## Pd7Ag in Fm-3m
r2SCAN results
volume: 15.2 Å³/atom

## Na3TaSe4 in I-42m
PET-OMAD-S (machine-learned potential) results
shear modulus (Hill average): 2.06 GPa
Young's modulus (Hill average): 5.96 GPa
elastic constant C11: 22.33 GPa
elastic constant C12: 18.78 GPa
elastic constant C13: 18.23 GPa
elastic constant C33: 22.39 GPa

## Rb4IrO4 in C2/m
PBEsol+SOC results
largest spin moment on one atom: 1.366 μB
largest orbital moment on one atom, in size: 0.132 μB

## Cu2HgSnS2Se2 in C2
r2SCAN0 results
remark: doubtful: it includes the strain energy of another functional's geometry
energy relative to the Fmm2 order: 9.386 meV/atom

## Sr2FeCuP2 in P-6m2
LDA results
remark: not the ground state
net moment: 0.42 μB/atom

## LiYTi2O6 in R3, +0.5% uniaxial strain along [11-20]
PBEsol results
volume: 10.8 Å³/atom

## Cr2MoVN4 in P3m1, 4% unlike-species pairs, P3m1 ordering
PBEsol results
energy of formation: -0.81 eV/atom

## CdZn2HgSe3Te in Cc
r2SCAN results
energy of formation: -0.58 eV/atom

## MnRh2Pt6 in C2/m, at the lattice parameters of MnRh2Ni6
PBEsol results
density of states within about 0.2 eV of the Fermi level: 1.032 states/eV per atom
spin polarisation near the Fermi level: 28.05 %
largest spin moment on one atom: 2.001 μB

## Y2Sc2BiS3 in Cmmm
r2SCAN results
density: 5.433 g/cm³
mean distance to the nearest neighbour: 2.712 Å
lattice constant a: 7.885 Å
lattice constant b: 11.38 Å
lattice constant c: 3.902 Å
mean distance from the S site to its 6 nearest neighbours: 2.746 Å

## Ba10N4SeS3 in P1
SCAN results
hole mass (harmonic mean over directions): 2.933 m_e

## Sc2Cu2Sn in P4/mbm
PET-MAD-S 1.6 (machine-learned potential) results
shear modulus (Hill average): 36.16 GPa
Young's modulus (Hill average): 94.49 GPa
elastic constant C11: 145.6 GPa
elastic constant C12: 40.55 GPa
elastic constant C13: 73.03 GPa
elastic constant C33: 82.85 GPa